Simulation summary

a single H2 molecule in an interstitial position in amorphous 3:1 In-Ga oxide (mean of void-adjacent sites) was studied in HSE06 + transition-state theory with r²SCAN prefactors (remark: a learned potential made the glass; not checked against measurements), where its log10(Γ/s⁻¹) of the minimum-barrier H2 → H(metal) + hydroxyl transition, q = 0, T = 100 °C equals 5.6, its log10(Γ/s⁻¹) of the minimum-barrier H2 → H(metal) + hydroxyl transition, q = 0, T = 250 °C equals 7.5 and its log10(Γ/s⁻¹) of the minimum-barrier H2 → H(metal) + hydroxyl transition, q = 0, T = 400 °C equals 8.6.
Within RPBE ΔSCF on r²SCAN+rVV10 geometries, a Co atom (bonded to 7 C, and to Cu of the surface) of intact adsorbed CoCp(CO)2 on bare Cu(111) surface (1.14 nm⁻² coverage) (remark: not checked against measurements; less sure for a transition metal in a compound) is found to have a core-level Co 2p3/2 binding-energy shift (relative to Co bonded to 7 C in gaseous CoCp(CO)2, after adding the adsorbate-free surface's work function) of -2.60 eV.
Within r²SCAN+rVV10, rutile TiO2 codoped with 1 Mg_Ti and 2 Ta_Ti per 8 f.u. (most stable configuration found, fully relaxed cell, orthorhombic Imm2, parent rutile axes with a ≤ b) (remark: not checked against measurements) is found to have a unit-cell dimension a of 4.632 angstrom, a lattice constant b of 4.632 angstrom, a unit cell parameter c of 2.996 angstrom and a formula unit volume Vfu of 32.14 Å3.
BCl3 on 2×1-reconstructed Si0.5Ge0.5(100) with both atoms of each dimer capped by one H (coverage 0.82 × 10¹⁴ cm⁻², molecular state) was studied in r²SCAN+rVV10 (remark: one random arrangement of the alloy), where its substrate deformation energy E_def,sub equals 0.01 eV, its adsorbate distortion energy equals 0.00 eV, its interaction energy (E_int) of the distorted fragments, adsorbate and surface equals -0.30 eV, its nonlocal dispersion component of E_ads equals -0.22 eV, its change in zero-point energy upon adsorption equals 0.01 eV and its highest adsorbate harmonic frequency equals 946 1/cm.
the reaction Al(MeCp)(CH3)* → Al(MeCp)* + CH3* on Al/Sc-terminated Al3Sc(111) was studied in rev-vdW-DF2 (remark: this method missed its lab check), where its intrinsic activation energy of the surface step, from the adsorbed reactant equals 0.66 eV.
Within RPBE + Boltzmann transport, CaCo2Si2 (space group I4/mmm) (remark: the same calculation in r2SCAN missed its lab check) is found to have an electrical resistivity due to phonon scattering at 373 K, current along a of 19.7 μΩ cm, a phonon-limited electrical resistivity along c at 373 K of 12.8 μΩ cm and a direction-averaged phonon-limited resistivity at 373 K of 16.7 μΩ cm.
tetragonal (P42/nmc) Hf0.5Zr0.5O2 with Ge on 6.25% of the cation sites (clamped to the polar phase's (111) plane at 0% biaxial strain, in its own lowest orientation, one quasi-random Hf15Zr15Ge2O64 cell) was studied in GGA-PBEsol (remark: the same calculation in r2SCAN+rVV10 missed its lab check), where its one third of the trace of the static dielectric tensor at fixed strain equals 49.4, its static κ normal to the film at fixed strain, fourfold axis about 55° off the film normal equals 46.7, its smallest principal value of εr^S (static) equals 20.0, its middle principal static relative permittivity at fixed strain equals 60.7 and its largest principal static dielectric constant at fixed strain equals 67.4.
GaEt3 adsorbed on fluorinated wurtzite ZnO(10-10), with 11.9 F per nm² (coverage 0.75 per nm², intact) was studied in r²SCAN+rVV10 (remark: partly dissociated, with a bond stretched by over 18%; the surface is metastable, as it has a lower form; at best metastable, as a reacted form is lower in r2SCAN+rVV10; a bond of the surface opens), where its total Bader charge summed over the adsorbate atoms, net of nuclear charge equals 0.36 e and its ΔE_vac on adsorption equals -1.25 eV.